At the DD-PBE0 on HSE06 geometries level, B on Ga's site next to O on As's site in zinc-blende GaAs (F-43m) (charge 0, spin 1/2, about C3v symmetry, nucleus: As with 4 Ga at 2.45 to 2.46 Å, 5.85 Å from the atom with the most spin, mean of 3 alike) (remark: this charge is never the stable one) shows a ⁷⁵As nuclear quadrupole coupling constant of 4.52 MHz and an atomic spin population (Voronoi partitioning) of 0.021 electrons.